r²SCAN with HSE06 band edges predicts that a fluorine vacancy defect (VF) in rhombohedral rhodium trifluoride (R-3c) has an emission FWHM at 300 K for hole capture in charge state -1 of 0.31 eV.
HSE06 predicts that the (100) face of orthorhombic MgZnSe2 (Pmc21) (top layer MgSe, then ZnSe, from the bulk band edges) has a CBM depth below vacuum of 3.31 eV.
r²SCAN gives the (121) face of tetragonal FePt4 (I4/m) (top layer FePt4, then FePt4) a direction-averaged surface stress (tensile positive) of 4.2 N/m.
r²SCAN gives the (001) face of orthorhombic CsHSi2O5 (Pnma) (top layer a half layer of H, then Cs) an occupied surface-state level above the bulk VBM of 0.75 eV and a direction-averaged surface stress (tensile positive) of 0.1 N/m.